rock-salt PbTe(001) surface (No. 225), d_slab = 19.3 Å by PET-OMat-S (machine-learned potential) => specific surface energy 0.11 J/m2
TaVN2(100) surface (No. 44), d_slab = 5.8 Å by PBE => specific surface energy 3.00 J/m2
rutile WO2(100) surface, d_slab = 12.4 Å by r²SCAN+rVV10 (remark: doubtful: it includes the strain energy of another functional's geometry) => specific surface energy 2.15 J/m2
LuGaO3 (R3c), (11-20) surface, 8.1 Å film by r²SCAN+D3(BJ) (remark: doubtful: it includes the strain energy of another functional's geometry) => specific surface energy 1.58 J/m2
CuPt-ordered In2PAs(11-20) surface (No. 160), d_slab = 4.2 Å by PET-MAD-S 1.6 (machine-learned potential) => specific surface energy 0.53 J/m2
SnO2(0001) surface (No. 152), d_slab = 10.4 Å by PBE+D3(BJ) (remark: doubtful: it includes the strain energy of another functional's geometry) => specific surface energy 0.85 J/m2
Al6P2As3Sb(010) surface (No. 8), d_slab = 18.2 Å by PBE => specific surface energy 0.64 J/m2
In3GaTe4(100) surface (No. 121), d_slab = 8.2 Å by r2SCAN (remark: doubtful: it includes the strain energy of another functional's geometry) => specific surface energy 0.13 J/m2
LiPd2Cu(110) surface (No. 225), d_slab = 4.2 Å by PET-MAD-S 1.6 (machine-learned potential) => specific surface energy 1.36 J/m2
SiC2(11-20) surface (No. 164), d_slab = 8.7 Å by PBE (remark: doubtful: it includes the strain energy of another functional's geometry) => specific surface energy 1.91 J/m2
MoGeSi(001) surface (No. 63), d_slab = 9.3 Å by PBE => specific surface energy 1.85 J/m2
KTlCl2(10-10) surface (No. 164), d_slab = 15.0 Å by PET-OMAD-S (machine-learned potential) => specific surface energy 0.15 J/m2
TiSiO4(010) surface (No. 65), d_slab = 15.7 Å by PBEsol => specific surface energy 1.15 J/m2
NaAgO(110) surface (No. 216), d_slab = 4.0 Å by PBE+D3(BJ) (remark: doubtful: it includes the strain energy of another functional's geometry) => specific surface energy 0.60 J/m2
ZrTiSi2 (Pmn21), (100) surface, 7.5 Å film by PBE => specific surface energy 1.82 J/m2
HfSiC2(11-20) surface (No. 160), d_slab = 6.6 Å by MACE-MPA-0+D3(BJ) (machine-learned potential) => specific surface energy 1.42 J/m2